Formula	Symmetry	System	Theory	Remark	On-site force constant of Ca (softest direction) [eV/Å²]	On-site force constant of Ca (intermediate direction) [eV/Å²]	On-site force constant of Ca (stiffest direction) [eV/Å²]
C	Fd-3m	Ca on C's site, neutral	r²SCAN	rough, as its electronic state depends on the k-points; sensitive to a small gap between the defect's levels	19.9	29.7	60.6